DFT results

delafossite CuRhO2 [#166], +1.6% [1-100] uniaxial strain by PBEsol (remark: doubtful) → electron effective mass m* 0.54 m_e
tetragonal Ca2InTaO6 [#87] by PBEsol (remark: doubtful) → electron effective mass m* 0.65 m_e
trigonal ordered HfS1.5Se0.5 [#156] by PBE+D3(BJ) → electron effective mass m* 0.54 m_e
tetragonal BaAl2ZrS6 [#121] by PBE → electron effective mass m* 0.65 m_e
orthorhombic CsO [#71], uniaxial strain ∥ [001]: +3%, transverse dimensions constant by PBE → electron effective mass m* 0.61 m_e
monoclinic ordered KTa0.5Nb0.5O3 [#6], (001)-plane biaxial strain: -4.5% by PBE → electron effective mass m* 0.42 m_e
demicheleite-(I) (BiSI), -1.5% [100] uniaxial strain by r²SCAN+D3(BJ) → electron effective mass m* 0.36 m_e
Hf2GeSiO8 [I-4m2], +4.5% shear strain between [110] and [001] by PBE → electron effective mass m* 0.62 m_e
trigonal ZrSn3S4Se4 [#156], (0001)-plane biaxial strain: +1.2% by PBE+D3(BJ) (remark: doubtful: the gap is so narrow that the bands may be inverted) → electron effective mass m* 0.49 m_e
monoclinic InGaO3 [#8] by PBEsol → electron effective mass m* 0.19 m_e
trigonal Bi5SbSe4Te5 [#156] by PBE+D3(BJ) → electron effective mass m* 0.15 m_e
rhombohedral InAlS3 [#161] by GLLB-SC → electron effective mass m* 0.22 m_e
monoclinic YAlO3 [#9] by WC → electron effective mass m* 0.48 m_e
SbSI [Pnma], +1.5% uniaxial strain along [001] by LDA → electron effective mass m* 0.31 m_e
trigonal ordered Hg0.25Cd0.75S0.75Se0.25 [#156] by LDA (VWN) (remark: doubtful: the gap is so narrow that the bands may be inverted) → electron effective mass m* 0.04 m_e
La3AlO6 [P3m1] by PBE → electron effective mass m* 0.65 m_e
monoclinic Ag2CO3 [#12] by PBE → electron effective mass m* 0.51 m_e
As2S3, 2D slab by PBE → electron effective mass m* 0.90 m_e
tetragonal PbZnO2 [#129], (001)-plane biaxial strain: +2% by LDA → electron effective mass m* 0.25 m_e
BaMn2HfO6 [R3] by PBEsol → electron effective mass m* 2.65 m_e
β-Li2SO4 [#14], uniaxial strain ∥ [010]: -2.25%, transverse dimensions constant by PBEsol → electron effective mass m* 0.64 m_e
cubic ordered NaTa0.5Nb0.5O3 [#225], +2% [110] uniaxial strain by GLLB-SC → electron effective mass m* 0.54 m_e
tetragonal Pb3Sn2Se2Te3 [#107] by r2SCAN → electron effective mass m* 0.23 m_e
monoclinic LaYNb2O8 [#5] by PBEsol (remark: doubtful) → electron effective mass m* 1.27 m_e